Computed values

1. Ca₂BiTaO₆ (No. 25): rVV10 E_form -2.56 eV/atom